Computed values

When an indium–nitrogen defect pair (InGe–NGe) in diamond-cubic Ge (at the measured lattice, charge 0, atom: Ge with 1 N at 2.06 Å and 3 Ge at 2.48 to 2.52 Å, 2.1 Å from the defect) is calculated with r²SCAN ΔSCF (remark: such values missed their lab check; one k-point can split like atoms by about 0.3 eV; less sure, as charge may have moved towards the hole), the ΔE$_B$(Ge 2p) relative to the perfect crystal is 0.63 eV and the final-state term of the Ge 2p CLS (referenced to the defect-free bulk) is 0.09 eV.
When a Ge atom (bonded to 4 Ge at 2.43 to 2.46 Å; 2.8 Å from the defect's centre; 8.0 Å into the Ge from the interface) at interstitial H (charge -1; 7.8 Å into the Ge from the interface) in a stack of GeO2 on Ge(001) is calculated with r²SCAN ΔSCF on HSE06 geometries (remark: atoms' shifts narrowly missed their lab check; one small model of the interface), the Ge 2p binding energy shift with respect to the average in the interior of defect-free germanium is -0.39 eV.
We ran PBEsol ΔSCF on HSE06 geometries on a Ge atom (bonded to 2 Si at 2.38 to 2.39 Å and 2 Ge at 2.42 to 2.44 Å; 3.8 Å from the defect's centre; 2.1 Å into the Si0.5Ge0.5 from the interface) at a Ge vacancy (charge 0; 4.9 Å into the Si0.5Ge0.5 from the interface) in a stack of commensurately grown Si$_{0.5}$Ge$_{0.5}$ on the (001) surface of silicon (remark: atoms' shifts narrowly missed their lab check; one small model of the interface) and found that its ΔE$_B$(Ge 2p) with respect to the mean E$_B$ inside the Si$_{0.5}$Ge$_{0.5}$ without the defect is -0.10 eV, its ΔE$_{init}$(Ge 2p) relative to the mean binding energy inside defect-free Si$_{0.5}$Ge$_{0.5}$ is -0.05 eV and its final-state contribution to the Ge 2p binding-energy shift relative to the mean line inside defect-free Si$_{0.5}$Ge$_{0.5}$ is -0.05 eV.
When a Ge atom (bonded to 1 F at 1.75 Å, 1 Si at 2.45 Å and 2 Ge at 2.47 to 2.50 Å; bonded to the added F; 0.5 Å into the Si0.25Ge0.75 from the interface) at a Ge dangling bond (backed by two Ge and one Si) with added F (charge 0; 0.2 Å into the amorphous SiO2 from the interface) in a stack of SiO2 on relaxed Si0.25Ge0.75(001) is calculated with r²SCAN ΔSCF on HSE06 geometries (remark: atoms' shifts narrowly missed their lab check; one small model of the interface; the alloy is an ordered stand-in), the ΔBE (Ge 2p, same atom, with defect minus without) is 0.61 eV.
We ran HSE06 ΔSCF on r²SCAN geometries on a germanium–scandium defect pair (GeGa–ScGa) in wurtzite GaN (P6$_3$mc, No. 186) (charge +1, atom: Ge with 4 N at 1.86 to 1.89 Å, part of the defect) (remark: such values missed their lab check) and found that its Ge 2p XPS chemical shift vs. Ge on the Ga site (q = +1) is -0.06 eV.
We ran HSE06 ΔSCF on r²SCAN geometries on a germanium–zirconium defect pair (GeLa–ZrLa) in hexagonal La$_2$O$_3$ (P$\bar{3}$m1, No. 164) (charge +2, atom: Ge with 4 O at 1.76 to 1.81 Å, part of the defect) (remark: such values missed their lab check) and found that its Ge 2p XPS chemical shift vs. Ge on the La site (q = +1) is 0.02 eV.